Calculated properties

HoTl3 (Pm-3m) was studied in r2SCAN, where its density of states within about 0.2 eV of the Fermi energy equals 1.739 states/eV per atom, its average Fermi velocity equals 2.397 10⁵ m/s, its spin polarization P close to the Fermi level equals -73.54 % and its largest atomic spin magnetic moment equals 3.742 Bohr magnetons.
Sc2SbS (R-3m) was studied in OFR2, where its density of states within about 0.2 eV of the Fermi energy equals 0.474 states/eV per atom and its average Fermi velocity equals 4.633 10⁵ m/s.
Within v2-sregTM, the (110) face of Mg-Y-Pd-Ag compound MgYPdAg (F-43m) (12.0-Å-thick slab) is found to have a density of states within about 0.2 eV of the Fermi energy of 0.664 states/eV per atom.
The (100) surface of WRh3 (I4/mmm) (9.5 Å film) was studied in PBEsol, where its density of states within about 0.2 eV of the Fermi energy equals 0.899 states/eV per atom.
Within HSE06, the (101) surface of Sc2BiO2 (I4/mmm) (3.5 Å film) is found to have a density of states within about 0.2 eV of the Fermi energy of 0.258 states/eV per atom.
Within PBEsol, TiVGe (P4/nmm) is found to have a density of states within about 0.2 eV of the Fermi energy of 0.572 states/eV per atom.
Within r²SCAN+SOC, the (100) face of lanthanum aluminum silicide La2AlSi (P2_1/m) (11.7-Å-thick slab) is found to have a density of states within about 0.2 eV of the Fermi energy of 1.128 states/eV per atom.
The (110) face of Hf-Pt-Ni-In compound HfPtNiIn (F-43m) (11.3-Å-thick slab) was studied in HSE06, where its density of states within about 0.2 eV of the Fermi energy equals 0.388 states/eV per atom.
Within AM05, a (100) film of YPdBC (about 9 Å thick (on the ordered crystal's own axes), with Pt for the outermost Pd) is found to have a density of states within about 0.2 eV of the Fermi energy of 0.250 states/eV per atom.
Within vdW-DF3-opt1, the (110) face of Y-Sc-Ir-Zn compound YScIrZn (F-43m) (4.7-Å-thick slab) is found to have a density of states within about 0.2 eV of the Fermi energy of 1.095 states/eV per atom.
The (100) face of Ti-Ir-Ga compound TiIr2Ga (I4/mmm) (8.1-Å-thick slab) was studied in WC (remark: doubtful), where its density of states within about 0.2 eV of the Fermi energy equals 0.656 states/eV per atom.
Within vdW-DF-cx, an isolated sheet of 1T-tantalum disulfide (layer number N = 1) is found to have a density of states within about 0.2 eV of the Fermi energy of 0.554 states/eV per atom.